Calculated properties

Crystal	Case	Method	Result
Mg and Ti co-doped wurtzite AlN (16.7% and 16.7% of cation sites, respectively)	(0001) film, in-plane biaxial strain +3%, a single quasi-random Al₃₂Mg₈Ti₈N₄₈ configuration, best (lowest) unconstrained path found for reversing P in 48 f.u.	r2SCAN+rVV10	transition-state cell volume normalized per cation site 22.14 Å3; transition-state c/a ratio 1.448; computed bandgap energy (at the transition state) 1.35 eV
zb-ZnO with 2.08% S on the anion sublattice	Zn₄₈O₄₇S supercell, zero stress	r2SCAN+rVV10	V/N_cation 23.63 Å3
Be/Ge co-doped rocksalt GaN with 8.33% Be and 8.33% Ge on the cation sites	cell and ions relaxed to zero stress, single Ga₄₀Be₄Ge₄N₄₈ SQS cell	r2SCAN+rVV10	V/N_cation 18.52 Å3
orthorhombic (oIII, Pca2_1) Hf₀.₅Zr₀.₅O₂ with 1.56% of its oxygen sites left vacant without charge compensation	epitaxially strained to the (111) plane of the polar phase at 0% biaxial strain, in its own lowest-energy orientation, single Hf₁₆Zr₁₆O₆₃ SQS	r2SCAN+rVV10	V/N_cation 33.45 Å3; (σ_xx + σ_yy)/2 with z along the plane normal, tensile positive 0.2 GPa
polar orthorhombic (Pca21) ZrO₂ with N on 1.56% of the anion sites and F on 1.56% of the anion sites	stress-free conditions, Zr₃₂O₆₂NF computational cell, concerted polarization reversal of the whole cell via the tetragonal state	r2SCAN+rVV10	transition-state cell volume normalized per cation site 34.01 Å3; computed bandgap energy (at the transition state) 4.37 eV
layered hexagonal AlN co-doped with 16.7 cat% Ga and 16.7 cat% Y, held flat	cell and ions relaxed to zero stress, single Al₃₂Ga₈Y₈N₄₈ SQS cell	r2SCAN+rVV10	V/N_cation 22.27 Å3; c/a ratio 1.299
HfO₂ + 3.12 at.% Si + 3.12 at.% Ti (cation basis), orthorhombic Pbca, antipolar	cell and ions relaxed to zero stress, single Hf₃₀SiTiO₆₄ SQS cell	r2SCAN+rVV10	V/N_cation 32.52 Å3
Zn and Si co-doped wurtzite AlN (16.7% and 16.7% of cation sites, respectively)	(0001) film, in-plane biaxial strain +3%, a single quasi-random Al₃₂Zn₈Si₈N₄₈ configuration, best (lowest) unconstrained path found for reversing P in 48 f.u.	r2SCAN+rVV10	transition-state cell volume normalized per cation site 21.80 Å3; transition-state c/a ratio 1.550; computed bandgap energy (at the transition state) 2.63 eV
zincblende ZnO with 4.17% Mn cation substitution	cell and ions relaxed to zero stress, single Zn₄₆Mn₂O₄₈ SQS cell	r2SCAN+rVV10	V/N_cation 23.49 Å3; total magnetic moment of the cell (spin only, ferromagnetic initialization) 10 μ_B
Na/In co-doped rocksalt ZnO with 8.33% Na and 8.33% In on the cation sites	cell and ions relaxed to zero stress, single Zn₄₀Na₄In₄O₄₈ SQS cell	r2SCAN+rVV10	V/N_cation 19.98 Å3
Sr-doped polar orthorhombic Hf₀.₅Zr₀.₅O₂ (Pca2₁) with Sr on 6.25% of cation sites and charge-compensating vacancies on 3.12% of O sites	(001) film, in-plane biaxial strain 0%, a single quasi-random Hf₁₅Zr₁₅Sr₂O₆₂ configuration, best (lowest) unconstrained path found for reversing P in 32 f.u.	r2SCAN+rVV10	transition-state cell volume normalized per cation site 33.86 Å3; computed bandgap energy (at the transition state) 4.24 eV
vacancy-compensated La-doped HfO₂ in the antipolar Pbca structure, 6.25% La on cation sites, 1.56% V_O on O sites	epitaxially strained to the (111) plane of the polar phase at +3% biaxial strain, in its own lowest-energy orientation, single Hf₃₀La₂O₆₃ SQS	r2SCAN+rVV10	V/N_cation 34.73 Å3; (σ_xx + σ_yy)/2 with z along the plane normal, tensile positive 8.8 GPa
Hf₀.₅Zr₀.₅O₂:Se in the polar Pca21 orthorhombic phase, 6.25% anion-site substitution	stress-free, one Hf₁₆Zr₁₆O₆₀Se₄ SQS, homogeneous ferroelectric reversal, oxygen shifting across the cation planes via the Pbcm phase	r2SCAN+rVV10	transition-state cell volume normalized per cation site 34.73 Å3; computed bandgap energy (at the transition state) 2.14 eV